{"compound": "orthorhombic Co2NiBe2B", "space_group": "#63", "method": "r2SCAN", "magnetic moment [μB/atom]": 0.0}
{"compound": "trigonal LuYCu2S4", "space_group": "#156", "method": "HSE06", "calculated band gap [eV]": 2.3}